| Formula | Case | Method | Remark | Indium-115 quadrupolar coupling C_Q [MHz] |
|---|---|---|---|---|
| InGaZnO4 in a low-density amorphous state at 4.75 g/cm³ | In atom (bonded to 5 O; 2.84 Å from the defect) at an O vacancy (charge +2; the missing O was bonded to 3 In and 1 Ga; nearest metals In at 2.0 Å, Ga at 2.2 Å, In at 2.4 Å, In at 2.8 Å and Zn at 3.5 Å) | HSE06 on r2SCAN geometries | such values missed their lab check, which had only other elements; a learned potential made the glass | -124 |